DFT results

a pair of neutral Ru and Pd atoms in vacuum (lab energies for Ru on stationary Pd, classical scattering off the repulsive wall of the lowest electronic state found) was studied in scalar-relativistic r²SCAN (remark: not checked against measurements), where its nuclear stopping cross section (at 195 eV) equals 452 eV Å², its nuclear stopping cross section (at 585 eV) equals 894 eV Å², its nuclear stopping cross section (at 1950 eV) equals 1760 eV Å² and its nuclear stopping cross section (at 5849 eV) equals 2900 eV Å².
Within PBEsol + Boltzmann transport with a constant relaxation time, δ-yttrium(II) hydride [Fm-3m] (relaxed using the r2SCAN functional) (remark: the same calculation in r2SCAN missed its lab check on Hall coefficients for a constant mean free path) is found to have an ordinary weak-field Hall coefficient at 295 K (negative if electron-like) of -0.057 ×10⁻¹⁰ m³/C.
Within HISS, oxygen vacancy with 2 incorporated hydrogen atoms near the interface of amorphous Al2O3 on amorphous InGaZn4O7 (z = 0.4 Å into amorphous Al2O3, with z = 0 at interface 2) (remark: one site in one model; shallow levels aren't counted; the passivant doesn't stay bonded at the defect; a nearby site is lower; a lower state of another sort isn't counted; includes a wider rearrangement of the stack) is found to have a stable charge with the Fermi level at the VBM of amorphous InGaZn4O7 of 4 e and a stable charge with the Fermi level at the CBM of amorphous InGaZn4O7 of 2 e.
Within ωB97M-V//ωB97X-D3(BJ), cleavage of the CF3CHOH–H bond in gas-phase CF3CH2OH (parent molecule: 2,2,2-trifluoroethanol) (remark: not checked against measurements) is found to have a bond dissociation energy at 0 K of 4.04 eV.
*CH3C(O)CHCHCHCHCH + *O → *CH2C(O)CHCHCHCHCH + *OH on Mo(110) was studied in optB88-vdW//rev-vdW-DF2 (remark: the same calculation in rev-vdW-DF2 missed its lab check; the barrier may be too low, as DFT didn't follow the whole path), where its activation barrier from the separately adsorbed reactants equals 1.41 eV.
Within HSE06 (partly with r²SCAN force constants) + T-matrix and Boltzmann transport, a vacancy on P's site in zinc-blende InP [F-43m] (charge +3, no free-carrier scattering, 1e20 defects/cm³, 300 K, relaxation-time approximation) (remark: the same calculation in r2SCAN missed its lab check on dopants that give free carriers; the defect's scattering is probably a little low; a lower structure may have been missed; this charge state may not be the stable one) is found to have a phonon frequency (below which 50% of the heat is carried) of 0.78 THz and a phonon mean free path (below which 50% of the heat is carried) of 530 nm.
Within PBEsol ΔSCF on r²SCAN+rVV10 geometries, a surface Al atom (bonded to F and 3 N; 1.7 Å below the adsorbate-free surface's top heavy atom; one of 4 alike) beside reacted SiCl4 (split into Cl3Si (on F) and Cl (on Al)) on AlN(0001) with a 3:4 ratio of adsorbed F to top-layer Al (at a coverage of 1.00/nm²) (remark: its lab check passed, but had no case like this; the slab has an unscreened polarization field; the slab's own field lowers the top's lines by roughly 0.55 eV against the substrate's; other products may be lower) is found to have a core-level Al 2p3/2 binding-energy shift (relative to the substrate's own line) of -0.34 eV.
the reaction Ru(C2H5)Cl(CO)3* → Ru(C2H4)Cl(CO)3* + H* on Ru(0001) was studied in RPBE//rev-vdW-DF2 (remark: a ligand is bound by another atom than usual; further bonds break past the saddle), where its activation barrier from the adsorbed reactant equals 1.34 eV.
Within r²SCAN, Si substituting for Ni at the metastable form of the coincidence interface of Si-terminated NiSi2(111) with N-terminated TiN(111) (Ni-site antisite 1.1 Å from the interface, one per 0.88 nm², 7:12 cell match, 10.9° rotation, TiN strain -2.8% and -2.8%) (remark: not checked against measurements; an idealized interface, with no sites tried inside the TiN; the clean interface may be only metastable) is found to have a segregation energy from a substitutional site in bulk NiSi2 (negative if bound) of -2.27 eV.
the gas-phase reaction TiCp2HMe → TiCp2 + CH4 was studied in r²SCAN-D4//PBE0-D3(BJ) (remark: not checked against measurements; the products need a change of spin), where its activation enthalpy at 298 K (one step) equals 66.0 kJ/mol.
Within r²SCAN-D4//ωB97X-D3(BJ), gaseous RuO2Cl2 (name: dichlorodioxoruthenium) (remark: not checked against measurements) is found to have an adiabatic ionization energy of 9.74 eV, a vertical electron affinity of 2.76 eV, an adiabatic electron affinity of 3.33 eV and an anion vertical detachment energy of 3.40 eV.
Within PBEsol on HSE06 geometries, the vacancy-magnesium pair (V_{Si}–Mg_{Si}) in 4H-carborundum (4H polytype, charge +1, spin 3/2, on the quasi-cubic site of Si and the quasi-cubic site of Si, about C1 symmetry, nucleus: C with 4 Si at 1.88 to 1.90 Å, 2.94 Å from the atom with the most spin) (remark: a state with opposed spins is lower; the ground state is unsure) is found to have an isotropic ¹³C hyperfine coupling a of 7.03 MHz, an axial ¹³C hyperfine coupling b (A∥ = a + 2b) of 2.79 MHz and a net spin on the atom (in its Voronoi cell) of 0.093 electrons.
Within ωB97M-V without VV10//ωB97X-D3(BJ), gaseous PtMe3 (name: trimethylplatinum) is found to have a dipole moment of 0.21 D.
extra O atom at an interstitial site near the SiO2/Si3N4 interface (amorphous Si3N4 layer, 2.9 Å away from interface 1, bonded to 2 silicon atom(s) when the charge is +1 and 2 when it is -2) was studied in HSE (remark: one site in one model; shallow levels aren't counted; includes a wider rearrangement of the stack), where its stable charge with the Fermi level at the VBM of amorphous Si3N4 equals 1 e and its stable charge with the Fermi level at the CBM of amorphous Si3N4 equals -2 e.
SiH4 on bare C54-phase TiSi2(001) (0.64 intact molecules per nm²) was studied in RPBE (remark: the thin slab distorts; the surface is metastable, as it has a lower form), where its shortest bond from adsorbate H to surface Ti equals 1.87 Å.
Y:ZrO2 in the antipolar Pbca phase, 6.25 cation% Y, with compensating V_O on 1.56% of O sites (epitaxially strained to the (111) plane of the polar phase at +1% biaxial strain, in its own lowest-energy orientation, single Zr30Y2O63 SQS) was studied in HSE06 on r²SCAN+rVV10 geometries (remark: not checked against measurements), where its energy relative to the polar Pca21 film equals -0.5 meV per formula unit.